{"formula": "Cd2ScSbO6", "sg": "P21/c, monoclinic", "xc": "DFT-HSE06", "calculated min. direct gap [eV]": 3.70, "calculated E_gap with SO coupling [eV]": 3.70}